Calculated properties

Q: What does r2SCAN+D3(BJ)-ATM give for an In-for-Cd substitution (site 4 of 4) in Cd4ZnS4Se [No. 44] (1 out of 12)?
A: The substitution energy is 1.10 eV.

Q: What does vdW-DF2 give for a Te-for-Al substitution in chalcopyrite CuAlSe2 (1 out of 8) (remark: doubtful: it includes the strain energy of another functional's geometry)?
A: The substitution energy is 3.97 eV.

Q: What does r2SCAN+rVV10 give for a Bi-for-S substitution (site 1 of 3) in BeLa3AlS7 [No. 173] (1 out of 28)?
A: The substitution energy is 4.86 eV.

Task: estimate the r²SCAN result for a C-for-N substitution (site 4 of 4) in TaNb2N3 [No. 44] (1 out of 12).
Answer: substitution energy 1.83 eV

Task: estimate the LDA result for an In-for-Zn substitution in ZnNi2Se4 [No. 141] (1 out of 4) (remark: doubtful: it includes the strain energy of another functional's geometry).
Answer: substitution energy 0.37 eV

Task: estimate the HSE result for Mn substituting for Ti in TiNbGaAl [Pmmm] (1 in 8) (remark: doubtful).
Answer: substitution energy 0.85 eV

Q: What does r²SCAN give for a Cd-for-Lu substitution in M'-LuTaO4 [No. 13] (1 out of 4)?
A: The substitution energy is 8.92 eV.

Task: estimate the r²SCAN result for a Pb-for-Mo substitution in MoFe2Al [No. 225] (1 out of 8) (remark: not the ground state; doubtful: it includes the strain energy of another functional's geometry).
Answer: substitution energy 1.69 eV

Q: What does PET-OMat-S (machine-learned potential) give for a Ge-for-C substitution in YMn2Al2C [No. 123] (1 out of 4)?
A: The substitution energy is 0.30 eV.

Task: estimate the optB88-vdW result for Sc substituting for Sr in infinite-layer SrCuO2 [P4/mmm] (1 in 8) (remark: doubtful: it includes the strain energy of another functional's geometry).
Answer: substitution energy -1.51 eV

Q: What does HSE give for a Pb-for-Sc substitution (site 2 of 4) in Sr3Sc4O9 [No. 146] (1 out of 8) (remark: doubtful: it includes the strain energy of another functional's geometry)?
A: The substitution energy is 7.97 eV.

Task: estimate the PET-MAD-S 1.6 (machine-learned potential) result for a Cd-for-Ga substitution in Sc2Ni4GaGe3 [No. 115] (1 out of 4).
Answer: substitution energy 1.33 eV

Task: estimate the r2SCAN+rVV10 result for P substituting for Se (6-fold site) in K2PbZrSe4 [P2/m] (1 in 16) (remark: doubtful: it includes the strain energy of another functional's geometry).
Answer: substitution energy 1.95 eV

Q: What does PET-OMAD-S (machine-learned potential) give for Ag substituting for Zn (site 1 of 2) in La4Zn3Si5 [P-6m2] (1 in 9)?
A: The substitution energy is 0.14 eV.

Q: What does SevenNet-l3i5 (machine-learned potential) give for O substituting for P (site 4 of 4) in Nb8As3P5 [Amm2] (1 in 10)?
A: The substitution energy is 0.38 eV.

Q: What does PET-MAD-S 1.6 (machine-learned potential) give for a Sn-for-Sb substitution (5-fold site) in La2Pd4AgSb3 [No. 21] (1 out of 9)?
A: The substitution energy is 0.38 eV.